compound & case & functional & remark & result \\
\hline
amorphous HfO$_2$ slab terminated by 6.7 F per nm² & reaction F* + Hf(MeCp)2Me(OMe) → Me* + Hf(MeCp)2F(OMe) (Hf(MeCp)2Me(OMe) = methoxo(methyl)bis(methylcyclopentadienyl)hafnium), 1.19 nm² supercell & ωB97M-V//r2SCAN+rVV10 & r2SCAN+rVV10 missed its lab check on barriers; a lower path may exist; one patch of a glass that a learned potential made; the slab has a lower form & activation barrier (from the adsorbed state) 1.75 eV; transition-state energy (relative to the separated reactants) -0.43 eV \\
pristine (100) surface of TiN & reaction [C6H6N]* + NiCp2 → C5H5* + [C6H6N]Ni(C5H5) (NiCp2 = bis(cyclopentadienyl)nickel) at a full inhibitor layer of aniline (bound by aniline → C6H6N* + ½ H2; 4.5 per nm²), 1.78 nm² supercell & optB88-vdW//r2SCAN+rVV10 & not checked against measurements; a structure isn't fully relaxed; from a constrained structure, not a true saddle; its electronic state is in doubt & activation barrier (from the adsorbed state) 4.51 eV \\